{"formula": "α-Al2O3", "sg": "R-3c", "case": "C on Al's site next to a vacancy of Al, charge -1, spin 1/2, about C1 symmetry, nucleus: Al with 6 O at 1.84 to 1.98 Å, 1.87 Å from the atom with the most spin", "xc": "DD-PBE0 on HSE06 geometries", "remark": "the isotropic part lacks core polarization", "a_iso(²⁷Al) [MHz]": -19.6, "b(²⁷Al) = (A∥ − A_iso)/2 [MHz]": 1.45}
{"formula": "AlN", "case": "C_Al, charge 0, spin 1/2, about Cs symmetry, nucleus: Al with 4 N at 1.87 to 2.03 Å, 3.15 Å from the atom with the most spin", "xc": "r2SCAN on HSE06 geometries", "remark": "the isotropic part lacks core polarization", "a_iso(²⁷Al) [MHz]": 88.9, "b(²⁷Al) = (A∥ − A_iso)/2 [MHz]": 4.68}